Simulation summary

compound  system  functional  remark  Hirshfeld charge on the Ni in the first product [e]
gas-phase abstraction Ni(dmap)2 + CH3 → Ni(CH3N(CH3)CHCH(CH3)O)(dmap) + CH4  dmap: 1-dimethylamino-2-propoxide  ωB97X-V  spin-contaminated  0.25